Calculated properties

ordered Ta0.8Nb0.2C [No. 166] (+3% isotropic strain within the (0001) plane) was studied in optB88-vdW, where its DOS within ~0.2 eV of EF equals 0.368 states/eV per atom.
Nb5C2N3 [No. 71] was studied in DFT (PBE), where its DOS within ~0.2 eV of EF equals 0.416 states/eV per atom.
the La-Ir compound LaIr2 [No. 227] (-1.2% [110] uniaxial strain) was studied in DFT-LDA, where its DOS within ~0.2 eV of EF equals 0.560 states/eV per atom.
fcc Ca was studied in DFT (r2SCAN), where its DOS within ~0.2 eV of EF equals 1.126 states/eV per atom.
Within r2SCAN+rVV10, Pd6GeSi2 [No. 189] (+2% isotropic strain within the (0001) plane) is found to have a DOS within ~0.2 eV of EF of 0.199 states/eV per atom.
Within DFT (PBE), HfTa4C5 (hafnium tantalum carbide) [No. 71] (+1% [001] uniaxial strain) is found to have a DOS within ~0.2 eV of EF of 0.276 states/eV per atom, a ΔE vs. the undeformed cell of 1.543 meV per atom and a stress along the uniaxial loading direction (positive for tension) of 4.717 GPa.
Within DFT (PBE), the Fe-Co-Mn compound Fe2CoMn [No. 63] is found to have a DOS within ~0.2 eV of EF of 0.995 states/eV per atom.
zincblende GaBi was studied in DFT (PBE), where its DOS within ~0.2 eV of EF equals 0.102 states/eV per atom.
AgInV2O6 [P4/mmm] (at 4 GPa) was studied in DFT (PBE), where its DOS within ~0.2 eV of EF equals 0.386 states/eV per atom and its electron spin polarization in an energy window around EF equals -5.30 %.
Within DFT (PBEsol), Zr2TaNbSi4 (zirconium tantalum niobium silicide) [No. 10] (-2% isotropic strain within the (100) plane) is found to have a DOS within ~0.2 eV of EF of 0.541 states/eV per atom, a ΔE vs. the undeformed cell of 5.215 meV per atom and an average of the two in-plane principal stresses (tension taken as positive) of -2.563 GPa.
Within DFT-LDA, MnP-type NiSi [No. 62] (+2.4% [001] uniaxial strain) is found to have a DOS within ~0.2 eV of EF of 0.282 states/eV per atom, a ΔE vs. the undeformed cell of 2.471 meV per atom and a stress along the uniaxial loading direction (positive for tension) of 2.981 GPa.
ScGe2BiSe5 [No. 156] was studied in DFT-LDA (remark: doubtful: the average over energy may be far from the value at the Fermi level itself, and can even change the other way), where its DOS within ~0.2 eV of EF equals 0.225 states/eV per atom.
Within optB88-vdW, hcp La [P63/mmc] is found to have a DOS within ~0.2 eV of EF of 1.921 states/eV per atom.
Within PBE+SOC, the Hg-Ag compound HgAg3 [No. 221] is found to have a DOS within ~0.2 eV of EF of 0.288 states/eV per atom and a mean carrier speed at the Fermi energy of 11.42 10⁵ m/s.
Mo2ReS6 (molybdenum rhenium sulfide) [No. 156] (external pressure of 2 GPa) was studied in DFT (PBEsol), where its DOS within ~0.2 eV of EF equals 0.406 states/eV per atom.
Hf2S [P63/mmc] was studied in WC, where its DOS within ~0.2 eV of EF equals 0.443 states/eV per atom.